First-principles data

Crystal  Symmetry  Theory  Remark  Energy of mixing from Bi5SbTe9 and Bi5SbS9 in the Cm structure [meV/atom]
Bi5SbTe4S5  Cm  DFT-LDA  doubtful: it includes the strain energy of another functional's geometry  22.96